{"compound": "amorphous SiO2 with 4.1 OH per nm²", "system": "reaction O-H* + HfCp2Me2 → O-Hf(C5H5)2Me* + CH4 (HfCp2Me2 = bis(cyclopentadienyl)dimethylhafnium) at a full inhibitor layer of butylphosphonic acid (bound by BuPO3H2 + OH* → PC4H10O3* + H2O; 3.4 per nm²), 1.45 nm² cell, gas at 10 Pa", "method": "transition-state theory on r2SCAN+rVV10", "remark": "not checked against measurements; from a constrained structure, not a true saddle; one patch of a glass that a learned potential made; the slab has a lower form; with estimated vibrations", "log₁₀ of the Arrhenius prefactor for the surface reaction starting from the adsorbed state, in s⁻¹, at 250 °C": 12.1, "log10 of the forward rate constant from the adsorbed state (s⁻¹) at 250 °C": -20.5}
{"compound": "bare (001) face of TiSi2 in the C54 structure (Strukturbericht notation)", "system": "reaction RuCpEt(CO)2 → Ru(C5H5)Et(CO)* + CO* (RuCpEt(CO)2 = dicarbonyl(cyclopentadienyl)(ethyl)ruthenium), 1.57 nm² cell, gas at 10 Pa", "method": "transition-state theory on r2SCAN+rVV10", "remark": "this method missed its lab check on sticking probabilities; a higher saddle may lie on the way; includes a rearrangement of the surface; other bonds change too; the adsorbed molecule has a nearly broken bond; the slab has a lower form", "log₁₀ of the Arrhenius prefactor for the surface reaction starting from the adsorbed state, in s⁻¹, at 250 °C": 12.7, "log10 of the forward rate constant from the adsorbed state (s⁻¹) at 250 °C": 11.2}
{"compound": "clean (111) surface of copper", "system": "reaction Ru(EtCp)2 → Ru(EtCp)* + EtCp* (Ru(EtCp)2 = bis(ethylcyclopentadienyl)ruthenium) at a full inhibitor layer of methanesulfonic acid (bound by MeSO3H → CH3SO3* + ½ H2; 5.4 per nm²), less one molecule per cell,, 1.48 nm² cell, gas at 10 Pa", "method": "transition-state theory on r2SCAN+rVV10", "remark": "not checked against measurements; a surface atom is drawn up, over an unknown barrier; from a constrained structure, not a true saddle; the inhibitors move aside, over an unknown barrier; the reference layer relaxed to a lower form; with estimated vibrations", "log₁₀ of the Arrhenius prefactor for the surface reaction starting from the adsorbed state, in s⁻¹, at 250 °C": 13.9, "log10 of the forward rate constant from the adsorbed state (s⁻¹) at 250 °C": -14.9}
{"compound": "w-CoO(0001) with a bridging OH density of 5.7 × 10¹⁴ cm⁻² (Co native oxide model)", "system": "reaction [C5H7O2]* + HfCl4 → Cl* + [C5H7O2]HfCl3* at a full inhibitor layer of acetylacetone (enol) (bound by Hacac + OH* → C5H7O2* + H2O; 2.8 per nm²), less one molecule per cell,, 1.40 nm² cell, gas at 10 Pa", "method": "transition-state theory on r2SCAN+rVV10", "remark": "not checked against measurements; from a constrained structure, not a true saddle; the constraint may raise the top; the top lies beyond the product, and no barrier on the way was located; with estimated vibrations", "log₁₀ of the Arrhenius prefactor for the surface reaction starting from the adsorbed state, in s⁻¹, at 250 °C": 13.1}